crystal; symmetry; case; functional; remark; isotropic ²⁵Mg hyperfine coupling a [MHz]; axial ²⁵Mg hyperfine coupling b (A∥ = a + 2b) [MHz]
h-BN; P63/mmc; C on B's site next to Mg on B's site, at the measured lattice, charge +1, spin 1/2, about C1 symmetry, nucleus: Mg with 4 N at 1.94 to 2.14 Å, part of the defect, 1.97 Å from the atom with the most spin; r2SCAN on HSE06 geometries; the isotropic part lacks core polarization; 6.84; -0.70
AlN (aluminium nitride); -; Mg_{Al}-S_{N} pair, charge +1, spin 1/2, about Cs symmetry, nucleus: Mg with 4 N at 1.97 to 2.41 Å and 1 S at 2.35 Å, part of the defect, 2.12 Å from the atom with the most spin; HSE; the isotropic part lacks core polarization; 2.25; -2.06
beta-trisilicon tetranitride; -; Mg_{Si}-Si_{N} pair, charge 0, spin 1/2, on the N site with 3 Si at a mean 1.73 Å, about Cs symmetry, nucleus: Mg with 3 N at 2.12 to 2.18 Å and 1 Si at 2.45 Å, part of the defect, 2.53 Å from the atom with the most spin; PBEsol on HSE06 geometries; the isotropic part lacks core polarization; 1.32; -3.21
MgO; Fm-3m; Li on Mg's site next to N on O's site, charge -1, spin 1/2, about C4v symmetry, nucleus: Mg with 5 O at 2.06 to 2.11 Å and 1 N at 2.14 Å, 2.14 Å from the atom with the most spin; PBEsol on HSE06 geometries; the isotropic part lacks core polarization; -9.33; -2.11